Computed values

N2H8K10NaZn6RhF28 (P1, No. 1)
functional: r2SCAN+rVV10
ρ: 3.49 g/cc
energy relative to the most stable decomposition products: 33 meV per atom
cohesive energy per atom: 3.84 eV per atom

Cd3Ga2Si2As4S4 (P-4)
functional: r2SCAN
ρ: 4.54 g/cc
energy relative to the most stable decomposition products: 31 meV per atom
cohesive energy per atom: 3.29 eV per atom

SbP (antimony monophosphide) (Cmc21, No. 36)
functional: r2SCAN+D4
ρ: 5.00 g/cc
energy relative to the most stable decomposition products: 87 meV per atom

Y2AsSe (P4/mmm)
functional: r2SCAN+rVV10
ρ: 5.75 g/cc
energy relative to the most stable decomposition products: 9 meV per atom
cohesive energy per atom: 5.61 eV per atom
Fermi-level density of states: 0.30 per eV per atom